Simulation summary

At the ωB97M-V//r²SCAN+rVV10 level, the reaction O-H* + V(NEtMe)4 → O-V(NEtMe)3* + HNEtMe (first ligand exchange) on α-cristobalite SiO2(101) with 4.9 single silanols per nm² (1.63 nm² cell) (remark: not checked against measurements) shows an adsorption energy before reaction (negative if bound) of -1.04 eV and a ΔE_rxn from the separated reactants to the separated products, at the most favourable site found of -1.47 eV. According to RPBE//r²SCAN+rVV10, the reaction O-H* + SiH3(NiPr2) → O-SiH3* + HNiPr2 (first ligand exchange) on monoclinic ZrO2(001) hydroxylated to 7.5 bridging OH/nm² (1.07 nm² surface cell) (remark: not checked against measurements; other bonds change too) has a reactant adsorption energy (negative if bound) of 0.89 eV, an energy of the separated products relative to the separated reactants of -0.36 eV, an energy of the adsorbed products relative to the separated reactants, prior to desorption of 0.20 eV and a desorption energy E_des of the gaseous product of -0.56 eV. At the r²SCAN+rVV10 level, the etch step (*Si)3SiCl + H2O(g) → (*Si)2SiCl(OH) + *SiH (H2O breaking the Si-Si back bond) on Si(111) with a single chlorine atom chemisorbed on each first-layer silicon atom (1.15 nm² supercell) (remark: not checked against measurements) shows a reactant adsorption energy (negative if bound) of -0.14 eV and a ΔE (separated reactants → product) of 0.40 eV. At the HSE06-D3(BJ)//r²SCAN+rVV10 level, the ligand transfer F* + SiBr(CH3)3 → Br* + SiF(CH3)3, which hands Br to a top La atom (originally bonded to 9 F) on LaF3 (0001) surface (surface unit cell of 1.33 nm²) (remark: not checked against measurements) shows an adsorption energy before reaction (negative if bound) of -0.74 eV, a net reaction energy including product desorption, relative to the separated reactants of -0.73 eV and a ΔE_rxn (separated reactants → adsorbed products, before desorption) of -0.50 eV.